crystal & symmetry & case & theory & remark & result \\
\hline
cobalt & No. 194 & freestanding nanowire (growth direction [0001], diameter 1.34 nm), 54 atoms per unit cell, T = 300 K, transport along the wire axis & RPBE on rescaled PBEsol geometries & not checked against measurements; a lower magnetic state may have been missed; the k-mesh may miscount a channel & ballistic-limit conductance (chemical potential shift Δμ = -0.2 eV) 14.8 G₀; ballistic-limit conductance (chemical potential shift Δμ = -0.1 eV) 15.9 G₀; ballistic-limit conductance (chemical potential shift Δμ = +0.1 eV) 18.3 G₀; ballistic-limit conductance (chemical potential shift Δμ = +0.2 eV) 18.9 G₀ \\
substitutional Ta at the W site in a freestanding 2H-WSe$_2$ monolayer under a compressive biaxial strain of 2% & - & - & rev-vdW-DF2 & depends on the cell's size; a carrier spreads over the cell; such values missed their lab check & charge-state transition level (0/1-) referenced to the VBM 0.44 eV; charge-state transition level (0/1-) under the CBM 1.10 eV; ε(0/-1) − E$_{vac}$ -4.79 eV \\
phosphosilicate glass (P/Si molar ratio 0.125, simulated as Si$_{32}$P$_4$O$_{74}$) & - & reaction Si-O + H2S → Si-SH + H-O of one molecule with one Si-O bond, attack on Si bonded to 4 O, cleaving one 1.63 Å bond to O that bridges 2 Si at 137°, site chosen for low product energy & r²SCAN+rVV10 & not checked against measurements; the glass is a bond-switching model & encounter complex energy relative to the infinitely separated molecule and glass -0.46 eV \\
hafnium oxide & No. 29 & nitrogen–titanium complex (NO–TiHf), charge 0, spin 1/2, on the O site with 3 Hf at a mean 2.10 Å, about C1 symmetry, nucleus: O with 2 Hf at 2.04 to 2.14 Å and 1 Ti at 2.07 Å, 2.61 Å from the atom with the most spin & HSE06 & this charge is never the stable one; the electron may be partly the host's own & isotropic part of the ¹⁷O hyperfine tensor -8.86 MHz; A$_{dip}$(¹⁷O) (A∥ = A$_{iso}$ + 2A_dip) -6.19 MHz; ¹⁷O C$_Q$ 1.88 MHz; asymmetry parameter of the electric-field-gradient (EFG) tensor 0.87; net unpaired spin inside the atomic Voronoi polyhedron 0.035 electrons; s contribution to the site's PAW-sphere spin magnetisation 0.001 electrons \\